formula & symmetry & method & result \\
\hline
monoclinic Ba$_5$Sb$_2$O$_2$ & C2/m, #12 & r2SCAN & electron density-of-states effective mass 1.72 m0; valence-band DOS effective mass 4.58 m0; smallest vertical gap to the next band up among states near the conduction band edge 0.26 eV; smallest principal value of the conduction-band effective mass tensor 0.53 m0; m*$_e$ along the heaviest axis 5.24 m0; splitting between the spin-up and spin-down conduction band minima 0.00 eV \\
antiperovskite Co$_3$SnC & Pm$\bar{3}$m, #221 & r2SCAN & computed band-gap energy 0.00 eV \\
Dy2Ga2Al & C2/m & r2SCAN & ΔH$_f$ -0.70 eV/atom \\
hexagonal SrCuP & P6$_3$/mmc, #194 & HSE06 & computed minimum vertical gap between the valence and conduction bands 1.22 eV; density 4.82 g/cm3; energy relative to competing phases -155 meV per atom \\